r2SCAN+rVV10 gives KLi2(OH)3 [P21/m] a heat capacity per unit mass at constant volume and 298 K of 1.32 J g⁻¹ K⁻¹.
DFT-r2SCAN predicts that Rb₃CoO₂ [Pnma, No. 62] has a heat capacity per unit mass at constant volume and 298 K of 0.392 J g⁻¹ K⁻¹.
DFT-r2SCAN predicts that SrZrTeO₆ [P3̄1c, No. 163] has a heat capacity per unit mass at constant volume and 298 K of 0.420 J g⁻¹ K⁻¹.
r2SCAN+rVV10 gives MnPS3 [P-31m] a heat capacity per unit mass at constant volume and 298 K of 0.586 J g⁻¹ K⁻¹.
DFT-r2SCAN predicts that zinc(II) hydroxide (Zn(OH)₂) [P2₁2₁2₁, No. 19] has a heat capacity per unit mass at constant volume and 298 K of 0.690 J g⁻¹ K⁻¹.
r2SCAN+U predicts that Mg₂NiO₃ [P3̄m1, No. 164] has a heat capacity per unit mass at constant volume and 298 K of 0.729 J g⁻¹ K⁻¹.
DFT-r2SCAN gives LiRaYS₃ [Cmcm, No. 63] a heat capacity per unit mass at constant volume and 298 K of 0.324 J g⁻¹ K⁻¹.
DFT-r2SCAN gives barium gadolinium fluoride (BaGdF₅) [C2/c, No. 15] a heat capacity per unit mass at constant volume and 298 K of 0.402 J g⁻¹ K⁻¹.
DFT-r2SCAN gives barium metatantalate (BaTa₂O₆) [C2/m, No. 12] a heat capacity per unit mass at constant volume and 298 K of 0.289 J g⁻¹ K⁻¹.
DFT-r2SCAN predicts that LiRuF₆ [R3̄, No. 148] has a heat capacity per unit mass at constant volume and 298 K of 0.719 J g⁻¹ K⁻¹.
DFT-r2SCAN predicts that SiO2 [R-3] has a heat capacity per unit mass at constant volume and 298 K of 0.734 J g⁻¹ K⁻¹.
DFT-r2SCAN gives Li₄TaN₃ [Ibca, No. 73] a heat capacity per unit mass at constant volume and 298 K of 0.561 J g⁻¹ K⁻¹.
r2SCAN+rVV10 gives Zn2Sn2As3P [C2] a heat capacity per unit mass at constant volume and 298 K of 0.298 J g⁻¹ K⁻¹.
DFT-r2SCAN gives La₃BeAlS₇ [P6₃, No. 173] a heat capacity per unit mass at constant volume and 298 K of 0.395 J g⁻¹ K⁻¹.
DFT-r2SCAN predicts that SnSiF₆ [C2/c, No. 15] has a heat capacity per unit mass at constant volume and 298 K of 0.594 J g⁻¹ K⁻¹.
r2SCAN+U predicts that MgNiSiO₄ [Pnma, No. 62] has a heat capacity per unit mass at constant volume and 298 K of 0.680 J g⁻¹ K⁻¹.
r2SCAN+rVV10 predicts that ScAgPo₂ [P3̄m1, No. 164] has a heat capacity per unit mass at constant volume and 298 K of 0.171 J g⁻¹ K⁻¹.
r2SCAN+rVV10 gives K3ScP2 [Ibam] a heat capacity per unit mass at constant volume and 298 K of 0.629 J g⁻¹ K⁻¹.
r2SCAN+rVV10 gives Ag₃NbSe₂S₂ [Cmm2, No. 35] a heat capacity per unit mass at constant volume and 298 K of 0.291 J g⁻¹ K⁻¹.
DFT-r2SCAN gives Ca2RuO4 [Pbca] a heat capacity per unit mass at constant volume and 298 K of 0.565 J g⁻¹ K⁻¹.
DFT-r2SCAN predicts that calcium pyrovanadate (Ca₂V₂O₇) [P1̄, No. 2] has a heat capacity per unit mass at constant volume and 298 K of 0.692 J g⁻¹ K⁻¹.
r2SCAN+rVV10 predicts that Ba₃OTe₂ [Pnma, No. 62] has a heat capacity per unit mass at constant volume and 298 K of 0.211 J g⁻¹ K⁻¹.
r2SCAN+rVV10 predicts that ZrCl4 [P2/c] has a heat capacity per unit mass at constant volume and 298 K of 0.494 J g⁻¹ K⁻¹.
r2SCAN+rVV10 predicts that defect chalcopyrite cadmium indium telluride has a heat capacity per unit mass at constant volume and 298 K of 0.199 J g⁻¹ K⁻¹.